Compound; Symmetry; System; Theory; Remark; Result
bare Ru(0001) following nitrogen adsorption, 1.3 × 10¹⁴ cm⁻² N added; -; reaction N(g) → N(surface), surface area of 0.76 nm² per cell; RPBE//r2SCAN+rVV10; r2SCAN+rVV10 missed its lab check; integral reaction energy at this coverage, averaged from zero coverage -5.84 eV
C diffusion into the Mo(110) surface; -; 1.8 C atoms/nm², from the lowest-energy site within 2.15 Å below the surface to the lowest-energy site at a depth of 2.15–4.3 Å; RPBE + harmonic transition-state theory on rescaled rev-vdW-DF2 geometries and vibrations; -; "log₁₀ rate constant (s⁻¹) at 200 °C -8.5; log₁₀ rate constant (s⁻¹) at 300 °C -4.7; log₁₀ rate constant (s⁻¹) at 400 °C -2.1"
GaInO4Zn; P2/m; platinum at the gallium position, Ga and Zn ordered in rows, charge +2, spin 1/2, about C1 symmetry, nucleus: O with 1 Pt at 1.91 Å, 1 Ga at 1.93 Å and 1 Zn at 2.11 Å, 1.91 Å from the atom with the most spin; HSE06; -; "isotropic hyperfine parameter a for ¹⁷O -33.0 MHz; b(¹⁷O) in A∥ = a + 2b -22.7 MHz; ¹⁷O CQ 9.94 MHz; quadrupole asymmetry parameter 0.51; Voronoi atomic spin population ρ 0.128 electrons; spin-up minus spin-down s occupation in the atom's PAW sphere 0.004 electrons"
NH on the bare cobalt (0001) surface; -; coverage 1.19 × 10¹⁴ cm⁻², molecular state; rev-vdW-DF2; the same calculation in r2SCAN+rVV10 missed its lab check; adsorption energy, negative when adsorption is favourable -4.80 eV
gas-phase proton-transfer reaction IrCl3 + CH3OH → Ir(CH3O)Cl2 + HCl; -; -; collision-limit rate theory on r2SCAN-D4//ωB97X-D3(BJ); "the same calculation in ωB97M-V missed its lab check on rates; no saddle was found, and the real rate may be far lower; a ground state's spin is unsure; needs a change of spin, so may be far slower; the pair may be trapped as a complex; a second search found a slower path, over a saddle; strong spin-orbit coupling is left out"; "log10 k (upper bound, k in cm³ molecule⁻¹ s⁻¹, singlet path, high-pressure limit, 100 °C) -14.2; log10 k (upper bound, k in cm³ molecule⁻¹ s⁻¹, singlet path, high-pressure limit, 200 °C) -13.5; log10 k (upper bound, k in cm³ molecule⁻¹ s⁻¹, singlet path, high-pressure limit, 300 °C) -13.0; log10 k (upper bound, k in cm³ molecule⁻¹ s⁻¹, singlet path, high-pressure limit, 400 °C) -12.7"
aqueous cleavage of the Hf-O bond of Hf(OH)3-OAl(OH)2(H2O) (a cluster model of doped or mixed HfO2) by H3PO4; -; 3 additional explicit water molecules, 1 M etchant, pathway in which the metal first binds the incoming group; LC-ωPBE-D3(BJ)/SMD//B3LYP-D4; "this method missed its lab check; no saddle was found, so a constrained structure stands in for it; in ωB97M-V/SMD it lies below a neighboring minimum, so is no barrier from that side; includes the metal's uptake of water; the metal may hold too few waters; forms with a further bridge, which can be much lower, were left out"; ΔG‡(TS1) vs. separated reactants (Hf–O formation, 25 °C) -45.9 kJ mol⁻¹
gaseous GaF2I⁺; -; doublet, cation of: difluoroiodogallium; ωB97X-D3(BJ); -; zero-point energy correction 0.132 eV
wurtzite GaN; P63mc; F on N's site next to a vacancy of Ga, charge 0, spin 1/2, about C1 symmetry, nucleus: Ga with 4 N at 1.92 to 1.95 Å, 1.92 Å from the atom with the most spin; HSE06; the isotropic part lacks core polarization; "⁶⁹Ga isotropic hyperfine coupling -107 MHz; ⁶⁹Ga anisotropic hyperfine parameter b (A∥ = a + 2b) 1.24 MHz"
Ga-doped wurtzite Al0.67Sc0.33N with Ga on 8.33% of cation sites; -; (0001) epitaxial film, biaxial strain of -2%, alloy modelled by one Al28Sc16Ga4N48 SQS, spatially uniform P reversal passing through hexagonal BN-like layers; HSE06 on r2SCAN+rVV10 geometries; -; calculated electronic band gap (at the transition state) 2.7 eV
the second transition state in the aqueous cleavage of the Si-Ge bond of SiH2(GeH3)-GeH3 (a cluster model of SiGe) by water (helped by HF); -; "3 further explicit waters, etchant at 1 mol/L, direct path with no adduct; at this point: 4 H transfers"; ωB97M-V/SMD//B3LYP-D4; -; "IAO-derived charge of the silicon center 0.87 e; IAO-derived partial atomic charge on the Ge being displaced -0.14 e"
bare monoclinic HfO2(-111); -; "surface Hf atom (bonded to 6 O, and to C of the adsorbate; 1.4 Å below the adsorbate-free surface's top heavy atom) beside intact adsorbed acetylacetone (enol), coverage 0.76 per nm²"; r2SCAN ΔSCF on r2SCAN+rVV10 geometries; "its lab check passed, but had no case like this; its calibration, in a metal, may not carry over; at best metastable, as a reacted form is lower; less sure for a transition metal in a compound"; Hf 4f7/2 BE (vs. E_vac of the adsorbate-free surface, one-point calibration to experiment) 21.58 eV
Cu; -; complex of a palladium substitutional and a lattice vacancy, at the global minimum of its migration energy profile; PBEsol; "a rival form or path lies close; this method missed its lab check"; relaxation volume -0.4 Å3
the aqueous cleavage of the Si-N bond of SiF3-N(SiH3)2 (a cluster model of silicon nitride) by water (helped by ethylenediamine); -; 3 further explicit waters, etchant at 1 mol/L, associative path; ωB97M-V/C-PCM//B3LYP-D4; this method missed its lab check; "Gibbs free energy change from the separated reactants to the fourth intermediate (an adduct) at 25 °C -37.5 kJ mol⁻¹; Gibbs energy at 25 °C of the fifth transition state, in which the silicon–nitrogen bond breaks, measured from the separate reactants -35.3 kJ mol⁻¹; Gibbs free energy of the product complex relative to the separated reactants at 25 °C -78.9 kJ mol⁻¹"
O-vacancy defect near the interface of an amorphous SiO2 film on amorphous InGaZnO4 (model #2); -; a-SiO2 side, 2.9 Å from interface 1, site with 2 Si nearest neighbors; HISS; "one site in one model; shallow levels aren't counted; includes a wider rearrangement of the stack; the carrier is trapped on other atoms nearby"; "q(EF = E_VBM), a-InGaZnO4 2 e; stable charge state at the CBM of amorphous InGaZnO4 0.00 e"
the reaction SiH3SiH2SiH2* → SiH3SiH2* + SiH2* on Si-terminated C49-TiSi2(021) (axes a < c < b); -; -; rev-vdW-DF2; this method missed its lab check; intrinsic activation energy of the surface step, from the adsorbed reactant 0.60 eV
gaseous AlCl(NH2); -; name: amidochloroaluminium; binary-encounter-Bethe (BEB) theory on Hartree-Fock orbitals with an ωB97M-V threshold; not checked against measurements; "total electron-impact ionization cross section Q_ion(70 eV) 8.78 Å²; total electron-impact ionization cross section Q_ion(100 eV) 8.32 Å²; total electron-impact ionization cross section Q_ion(200 eV) 6.36 Å²; total electron-impact ionization cross section Q_ion(500 eV) 3.63 Å²; total electron-impact ionization cross section Q_ion(1000 eV) 2.17 Å²"